{"compound": "V4N3(100) surface", "space_group": "I4/mmm", "system": "d_slab = 6.1 Å", "method": "r2SCAN", "electron work function [eV]": 3.47}